Computed values

- MnFeNi₆ in P4/mmm, (001)-plane biaxial strain: -0.8%: MEAM (force field) energy relative to the unstrained cell 1.006 meV/atom, mean in-plane stress, positive in tension -1.804 GPa
- Pt₃S₄Se₂ in P3̄m1, (0001)-plane biaxial strain: +1.5%: rev-vdW-DF2 (remark: doubtful: it includes the strain energy of another functional's geometry) energy relative to the unstrained cell 12.61 meV/atom
- ordered In₀.₂Ga₀.₆Al₀.₂Sb in Imm2, (001)-plane biaxial strain: -1.2%: PBE+D4 (remark: doubtful) energy relative to the unstrained cell 2.167 meV/atom
- Ga₆P₅As in P3m1, (0001)-plane biaxial strain: -1%: revPBE energy relative to the unstrained cell 2.446 meV/atom, mean in-plane stress, positive in tension -1.816 GPa